First-principles data

Cr2Sc2Ba3P2O5 (I4/mmm) was studied in r2SCAN, where its largest atomic magnetic moment equals 2.92 μ_B, its Js equals 0.00 T, its magnitude of the spin polarisation of the Fermi-level density of states equals 0.00 % and its energetic preference for ferromagnetism over the lowest-lying alternative ordering equals -114 meV per magnetic atom.